Simulation summary

When the (101) surface of SrLaAu3 (Cmcm) is calculated with DFT-r2SCAN, the specific surface energy is 0.74 J/m^2. We ran DFT-PBEsol on the (110) surface of orthorhombic Ni₅ThP₂ (Immm) (non-spin-polarized) and found that its specific surface energy is 1.73 J/m^2. When the (102̄) surface of monoclinic C₆O₃N₆ (P2₁) is calculated with r2SCAN+D4, the specific surface energy is 0.13 J/m^2. We ran DFT-r2SCAN on the (111) surface of fluorite-type RaF₂ and found that its specific surface energy is 0.31 J/m^2. When the (101̄1) surface of trigonal Be₂MgP₂ (P3̄m1) is calculated with DFT-r2SCAN, the specific surface energy is 0.60 J/m^2. We ran DFT-r2SCAN on the (001) surface of orthorhombic GaNb₄C₂ (Cmcm) and found that its specific surface energy is 2.37 J/m^2. When the (151) surface of orthorhombic Al₂Mn₃Ge (Cmmm) is calculated with DFT-r2SCAN, the specific surface energy is 1.40 J/m^2. When the (221) surface of Cu3Au-type InPt₃ is calculated with DFT-r2SCAN, the specific surface energy is 1.58 J/m^2. When the (10-1) surface of CaAs2P (P-1) is calculated with r2SCAN+rVV10, the specific surface energy is 0.74 J/m^2. We ran DFT-r2SCAN on the (110) surface of Cu2MnI4 (I-42m) and found that its specific surface energy is 0.17 J/m^2. When the (112̄1) surface of hexagonal MoHfP (P6̄2m) is calculated with DFT-r2SCAN, the specific surface energy is 2.30 J/m^2. When the (10-10) surface of RbScO2 (P63/mmc) is calculated with DFT-r2SCAN, the specific surface energy is 0.69 J/m^2. When the (103) surface of tetragonal ZnSrAsF (P4/nmm) is calculated with DFT-r2SCAN, the specific surface energy is 0.71 J/m^2. We ran r2SCAN+rVV10 on the (010) surface of monoclinic Tl₂RbGeS₃ (C2/m) and found that its specific surface energy is 0.26 J/m^2. We ran DFT-r2SCAN on the (001) surface of Co2MnSi (Imm2) and found that its specific surface energy is 2.05 J/m^2. We ran DFT-r2SCAN on the (023) surface of orthorhombic TiSc₂O₅ (Cmc2₁) and found that its specific surface energy is 1.05 J/m^2.